Calculated properties

formula; space group; system; functional; remark; result
hexagonal gallium nitride (GaN); P63mc, No. 186; wurtzite-type, compressed along [2-1-10] with transverse and shear stresses relaxed to zero; DFT (r2SCAN); past the first instability in r2SCAN; "relative volume change at 26.8% compressive strain -17.2 %; relative volume change at 27.4% compressive strain -17.0 %"
hexagonal aluminum nitride (AlN); P63mc, No. 186; B4 phase, fixed isotropic pressure 4 GPa, tensile axis [0001], all other stresses relaxed, hydrostatic state as the reference for stress and strain; DFT (r2SCAN); -; "volumetric strain at a tensile strain of 1% 0.6 %; volumetric strain at a tensile strain of 2.5% 1.5 %; volumetric strain at a tensile strain of 5% 3.2 %; volumetric strain at a tensile strain of 7.5% 5.1 %; volumetric strain at a tensile strain of 10% 7.1 %; volumetric strain at a tensile strain of 12.5% 9.2 %"
monoclinic hafnium oxide (HfO2); P21/c, No. 14; baddeleyite structure, a < b < c, β = 100°, (011)[-100] shear, all other stress components relaxed; DFT (r2SCAN); -; change in volume when sheared to 17.5% strain 1.6 %
Al2O3; R-3c; corundum-type structure, in shear on (11-20) along [1-100], other stresses relaxed; DFT (r2SCAN); past the first instability in r2SCAN; "change in volume when sheared to 17.5% strain 2.0 %; change in volume when sheared to 19.2% strain 2.8 %; change in volume when sheared to 21% strain 3.6 %"